[HSEsol] PtTe2, 2D form: CBM depth below vacuum = 4.1 eV
[GGA-PBE] GaAsSe2Te, 2D form (remark: doubtful): CBM depth below vacuum = 5.3 eV
[GGA-PBEsol] PbSb2Te4, 2D form: CBM depth below vacuum = 4.4 eV
[HSE] LiAlCl4, 2D form: CBM depth below vacuum = 2.6 eV
[GGA-PBE] BSb, 2D form: CBM depth below vacuum = 4.2 eV
[PBEsol+SOC] SnSiS2Se2, 2D form, +1.2% biaxial strain in its plane (remark: doubtful): CBM depth below vacuum = 5.6 eV
[GGA-PBE] Ge5SiP6, sheet, +4.8% biaxial strain in its plane: CBM depth below vacuum = 4.4 eV
[HSE06@PBE] GaTe, 2D form: CBM depth below vacuum = 3.5 eV
[r²SCAN] SbOBr, sheet: CBM depth below vacuum = 4.8 eV
[AM05] Sc2Sb2S3Te2Se, 2D form (remark: doubtful): CBM depth below vacuum = 3.6 eV
[GGA-PBEsol] WMoS3Se, 2D form, +0.8% uniaxial strain in its plane, at right angles to a shortest lattice vector (remark: doubtful): CBM depth below vacuum = 4.1 eV
[GGA-PBE] TiSeTe, 2D form: CBM depth below vacuum = 5.3 eV
[r²SCAN] Sn3GeSSe7, 2D form: CBM depth below vacuum = 5.4 eV
[HSE03] SnGeSb4Te8, sheet, +2% uniaxial strain along a shortest lattice vector: CBM depth below vacuum = 4.4 eV
[SCAN] AlB3N2P2, sheet: CBM depth below vacuum = 3.6 eV
[HSE06@PBE] MoS2, 2D form: CBM depth below vacuum = 3.9 eV
[DFT-LDA] MnBi2S4, 2D form: CBM depth below vacuum = 5.2 eV
[r²SCAN] SnPtSe4, 2D form: CBM depth below vacuum = 4.7 eV
[GGA-PBEsol] SnO, 2D form, -1% biaxial strain in its plane: CBM depth below vacuum = 2.6 eV
[HSE03] SnBiGaSe4, sheet (remark: doubtful): CBM depth below vacuum = 4.9 eV
[GGA-PBE] InGaSe2, sheet, +2.4% biaxial strain in its plane (remark: doubtful): CBM depth below vacuum = 4.8 eV
[r²SCAN] NbSeI2, 2D form, +2.4% biaxial strain in its plane: CBM depth below vacuum = 4.4 eV
[r²SCAN] W2Mo2S5Se3, 2D form, +2.4% uniaxial strain in its plane, at right angles to a shortest lattice vector (remark: doubtful): CBM depth below vacuum = 4.0 eV
[HSEsol] Mo2SSe3, sheet (remark: doubtful): CBM depth below vacuum = 3.6 eV
[HSE] PbSnO2, sheet, +1% uniaxial strain in its plane, at right angles to a shortest lattice vector: CBM depth below vacuum = 1.9 eV
[DFT-LDA] CdSn3O4, 2D form, -1% uniaxial strain in its plane, at right angles to a shortest lattice vector (remark: doubtful): CBM depth below vacuum = 2.6 eV
[LAK] SnBiSbTe4, sheet (remark: doubtful): CBM depth below vacuum = 4.1 eV
[r²SCAN] PtO2, sheet: CBM depth below vacuum = 5.3 eV
[WC] CrI3, 2D form: CBM depth below vacuum = 4.3 eV
[DFT-LDA] Ge4NH4Cl, sheet (remark: doubtful): CBM depth below vacuum = 3.5 eV
[PBE0@PBE] In8Te4Se3S, sheet, +0.75% biaxial strain in its plane (remark: doubtful): CBM depth below vacuum = 3.6 eV
[GGA-PBE] CaH4MgO4, 2D form, on the lattice of CaH4CdO4: CBM depth below vacuum = 1.4 eV